tetragonal Pb₄CdS₅ (space group No. 139) / r²SCAN / V/N 25.8 Å³/atom
WVO4 (space group I41md), +1.5% uniaxial strain along [100] / r²SCAN / V/N 10.6 Å³/atom
GeO (space group Cmce) / rev-vdW-DF2 / V/N 15.1 Å³/atom
monoclinic Co₄V₃NbSi₄ (space group No. 6) / PET-OMat-S (machine-learned potential) / V/N 12.4 Å³/atom
triclinic C₁₄H₁₆N₂S₆ (space group No. 2), P = 4 GPa / PET-MAD-S 1.6+D3(BJ) (machine-learned potential) / V/N 9.2 Å³/atom
rhombohedral MgGeN₂ (space group No. 166) / PET-OMat-S (machine-learned potential) / V/N 14.2 Å³/atom
tetragonal CdYAsO (space group No. 129) / GGA-PBEsol / V/N 18.4 Å³/atom
tetragonal Rh₄CoCr₂V (space group No. 139), P = 1.5 GPa / SevenNet-0 (machine-learned potential) / V/N 13.2 Å³/atom
CoRh (space group Pnma) / MS-B86bl / V/N 12.4 Å³/atom
NbAu4 (space group I4/m) / PET-OMat-S (machine-learned potential) / V/N 17.8 Å³/atom
rhombohedral GaCuPdLa (space group No. 160) / HSE06 / V/N 20.5 Å³/atom
orthorhombic InAuAgBa₂ (space group No. 44), uniaxial strain ε = +2.4% along [010] / PET-MAD-S 1.6 (machine-learned potential) / V/N 31.4 Å³/atom